PBEsol on r²SCAN+rVV10 geometries predicts that a free-standing (101) slab of polar orthorhombic (Pca21) Hf0.5Zr0.5O2 with 8 cation layers ([001] polar axis, Hf and Zr on alternating atomic planes, HF adsorbed on both surfaces at 1 per 37 Å² each) (remark: not checked against measurements; includes the effect of the field from its faces' net charge; the bare film is only metastable; it may have no barrier to the lower form; only metastable) has a total-energy change on adsorption per HF added to the pristine slab (negative if stabilizing) of -2.724 eV.
PBEsol on r²SCAN+rVV10 geometries predicts that a free-standing HfO2 slab (parent phase: tetragonal P42/nmc, orientation: (112), cation layers: 8) (hkl in the 3.6 × 3.6 × 5.2 Å cell setting, NH-for-O substitution at 1 per 36 Å² on each face) (remark: not checked against measurements; the bare film is only metastable; it may have no barrier to the lower form; only metastable) has an energy per O-to-NH exchange on the clean film by reaction with NH3 and loss of H2O (products minus reactants) of 0.591 eV.
r²SCAN+rVV10 predicts that a (001)-cut slab of θ-Al2O3 (C2/m) with 6 cationic layers and vacuum on both sides (Miller-indexed on a 11.8 × 2.9 × 5.6 Å cell, 2×1 surface supercell, 2 × (O → NH) on each face per 34 Å² cell) (remark: not checked against measurements) has an energy per O-to-NH exchange on the clean film by reaction with NH3 and loss of H2O (products minus reactants) of 0.658 eV.
PBEsol on r²SCAN+rVV10 geometries predicts that a free-standing ZrO2 slab (parent phase: tetragonal P42/nmc, orientation: (112), cation layers: 8) (Miller indices referred to a 3.6 × 3.6 × 5.2 Å cell, 3 H2O adsorbed per 37 Å² surface cell on each side) (remark: the same calculation in r2SCAN+rVV10 missed its lab check; the bare film is only metastable; it may have no barrier to the lower form; only metastable) has a total-energy change on adsorption per H2O added to the pristine slab (negative if stabilizing) of -1.417 eV.